First-principles data

At the HISS level, phosphorus substituting for carbon (P(C)) in β-CdC₂O₄ (1 in 8) shows a calculated HOMO-LUMO gap of 2.910 eV, a total spin magnetic moment of the cell of 1 μB and a largest local spin magnetic moment μ_spin of 0.182 μB.